Simulation summary

monoclinic hafnium oxide, (Ca_Hf + Va_O) complex, charge +1, spin 1/2, on the O site with 3 Hf at a mean 2.08 Å, about C1 symmetry, nucleus: O with 3 Hf at 2.02 to 2.15 Å, 2.93 Å from the atom with the most spin by HSE06 hybrid DFT (remark: this charge is never the stable one) => spin-up minus spin-down p occupation in the atom's PAW sphere 0.021 electrons